Simulation summary

crystal, system, method, remark, ΔBE(Hf 4f7/2) vs. the substrate peak [eV], "Hf 4f7/2 XPS shift due to initial-state effects, measured from the substrate's own peak [eV]", final-state term of ΔE_B(Hf 4f7/2) relative to the substrate peak [eV]
a-HfO2 functionalized with OH at 6.7 groups/nm², "surface Hf atom (bonded to 6 O, and to N of the adsorbate; 3.1 Å below the adsorbate-free surface's top heavy atom; one of 2 alike) beside intact adsorbed NH, θ = 0.84 nm⁻²", r2SCAN ΔSCF on r2SCAN+rVV10 geometries, "its lab check passed, but had no case like this; one small patch, and a learned potential made the glass; a bond of the surface opens; less sure for a transition metal in a compound", 0.04, -0.04, 0.08